First-principles data

Hf–N bond scission in Hf(OH)₃-NHHf(OH)₃ (oxidized Hf nitride surface cluster) by aqueous H₂O₂ with retention of the O–O bond, extra explicit waters: 3, etchant: 1 M, path: new group binds to the metal first / ωB97M-V/SMD//B3LYP-D4 (remark: this method missed its lab check; no saddle was found, so a constrained structure stands in for it; includes the metal's uptake of water; the metal may hold too few waters; forms with a further bridge, which can be much lower, were left out) / electronic energy of the third transition state relative to the separated reactants (Hf-N breaks) -184.6 kJ/mol
the aqueous cleavage of the Si-Si bond of Si(GeH3)2(OH)-SiH3 (a cluster model of SiGe) by HF2⁻, 3 further explicit waters, etchant at 1 mol/L, associative path / ωB97M-V/SMD//B3LYP-D4 (remark: this method missed its lab check; the vibrations don't confirm a saddle) / electronic energy of the third transition state relative to the separated reactants (H transfer) 11.5 kJ/mol